* amorphous oxide with a metal composition of In:Ga:Zn = 5:1:6, O atom (bonded to 1 In and 3 Zn; 2.93 Å from the defect) at an O vacancy with one H 2.7 Å away (charge -1; as H on metal; the missing O was bonded to 1 In, 1 Ga and 1 Zn; the metals nearest to the vacant site are Ga at 1.6 Å, Zn at 1.7 Å, In at 2.3 Å, Zn at 3.2 Å and Zn at 3.7 Å): DFT (r2SCAN) (remark: not checked against measurements; a learned potential made the glass; it may ionize in a larger cell; metals trap two of the electrons, and in HSE06 such forms are almost never as stable as charge +1; without the cell's charged background, about 0.2 eV higher per unit of positive charge; with the core hole its sign may differ) initial-state ΔBE(O 1s) vs. the O mean in the defect-free film -0.09 eV, initial-state O 1s core-level binding energy shift relative to the same atom in the defect-free structure -0.17 eV
* SiHF on Ir(100): optB88-vdW//rev-vdW-DF2 (remark: the same calculation in rev-vdW-DF2 missed its lab check) formation energy taking HF(g), SiH4(g) and H2(g) as reference states -3.17 eV
* SiMe3F adsorbed on bare monoclinic HfO2(-111), associative (non-dissociative) adsorption at 0.76 nm⁻²: rev-vdW-DF2//r²SCAN+rVV10 (remark: not checked against measurements; at best metastable, as a reacted form is lower in r2SCAN+rVV10) electronic adsorption energy ΔE_ads, exothermic negative -0.88 eV
* second transition state in the aqueous oxidation of the Si-Si bond of SiF3-Si(SiH3)(GeH3)2 (a cluster model of SiGe) by HO2⁻, 3 further explicit waters, etchant at 1 mol/L, multistep oxidation; at this point: Si-O forms, Si-Si breaks, O-O breaks and H transfer: B3LYP-D4/C-PCM length of the Si–Si bond to the leaving group 2.483 angstrom, absolute value of the imaginary frequency 436 1/cm
* unsupported (0001) nanosheet of 6 cation layers taken from the wurtzite polymorph of ZnO (P6_3mc), 2×2 lateral cell of 36 Å², positive face decorated with NH2⁻ and negative face with H⁺, 1 per face per cell: r²SCAN+rVV10 (remark: not checked against measurements) mean d(M–O_3c) at the P⁻ surface 1.87 angstrom, mean Bader charge on O atoms coordinated to 3 cations on the negatively poled surface -1.23 e, d_avg(OH–cation) for 3-fold coordination at the negative polar surface 2.03 angstrom, average QTAIM charge of OH with 3 cation neighbors at the surface with negative polarization charge -0.64 e
* Pt2Al3 in P-3m1, No. 164, freestanding 2.08-nm-thick (0001)-oriented thin film, 20 atomic layers thick, terminated on each side by Al 0.97 Å above the next Pt plane before relaxation, current in the [1-100] direction at 300 K: PBEsol + non-self-consistent spin-orbit coupling on rescaled r²SCAN geometries (remark: not checked against measurements) Sharvin conductance per unit width with E_F shifted by -0.2 eV 13.9 G₀/nm, Sharvin conductance per unit width with E_F shifted by -0.1 eV 13.0 G₀/nm, Sharvin conductance per unit width with E_F shifted by +0.1 eV 11.3 G₀/nm, Sharvin conductance per unit width with E_F shifted by +0.2 eV 10.8 G₀/nm
* gaseous MnCl(CO)4, name: tetracarbonylchloromanganese: G0W0@ωB97X-D3(BJ)//ωB97X-D3(BJ) (remark: not checked against measurements) binding energy of occupied level 7, counted from the highest, with levels of like energy grouped 15.1 eV, binding energy of occupied level 8, counted from the highest, with levels of like energy grouped 15.2 eV, binding energy of occupied level 9, counted from the highest, with levels of like energy grouped 15.4 eV, binding energy of occupied level 10, counted from the highest, with levels of like energy grouped 16.4 eV, binding energy of occupied level 11, counted from the highest, with levels of like energy grouped 16.9 eV, binding energy of occupied level 12, counted from the highest, with levels of like energy grouped 17.4 eV
* a free-standing (10-10) film of 6 cation layers cut from wurtzite (P63mc) ZnO, 2×1 cell, bare, doped with 1 Ga for Zn and 1 N for O per 34 Å² cell, dopants in the outermost cation layer: r²SCAN+rVV10 (remark: not checked against measurements; the k-mesh can miss a band edge) ionisation energy I for the face near the dopant sites 5.59 eV, energy from the valence band maximum to the vacuum level at the far face 5.93 eV, electron affinity χ on the dopant side 4.45 eV, electron affinity E_ea of the film face away from the dopants 4.79 eV, theoretical band gap (counting any surface states) 1.13 eV
* V_O + H near the interface of a-La2O3 on a-SiO2, in the amorphous SiO2, 6.0 Å away from interface 1: TASK (remark: one site in one model; shallow levels aren't counted; the passivant doesn't stay bonded at the defect; includes a wider rearrangement of the stack; its depth differs with its charge) stable charge state at the VBM of amorphous La2O3 3 e, stable charge state at the CBM of amorphous La2O3 -1 e
* CuAl2 in I4/mcm, No. 140, random substitution of copper by palladium, 2.9 defects per 100 lattice sites, i.e. 9% of the Cu sublattice, static lattice, directionally averaged: r²SCAN + Kubo-Greenwood on PBEsol geometries (remark: the extrapolation to zero broadening is over 20% unsure; may be somewhat high, as the method gives the perfect crystal a resistivity too) residual resistivity ρ_0 4.1 μΩ-cm, residual resistivity per unit defect concentration 1.4 μΩ cm per % of sites
* amorphous In-Ga oxide (In:Ga = 2:1), O atom (bonded to 2 In and 1 Ga; 2.99 Å from the defect) at an O vacancy holding one H (charge +1; as H on metal; the missing O was bonded to 2 In and 1 Ga; nearest metals In at 1.9 Å, Ga at 2.0 Å, In at 2.5 Å, In at 3.4 Å and In at 3.4 Å): DFT (r2SCAN) (remark: such values missed their lab check; a learned potential made the glass) ¹⁷O quadrupolar coupling constant C_Q 4.24 MHz, asymmetry η_Q of the quadrupole coupling tensor 0.61
* reaction Ru(acac)2(CO)2* → Ru(acac)(CO)2* + acac* on Ru(10-15), acac: acetylacetonate: harmonic transition-state theory on optB88-vdW//rev-vdW-DF2 (remark: the same calculation in rev-vdW-DF2 missed its lab check on barriers; the barrier may be far too high, as the path may not begin at the reactant's lowest pose; DFT didn't follow the whole path) log10 of the rate constant of the forward reaction in s⁻¹ at 200 °C 10.8, log10 of the rate constant of the forward reaction in s⁻¹ at 300 °C 11.1, log10 of the rate constant of the forward reaction in s⁻¹ at 400 °C 11.4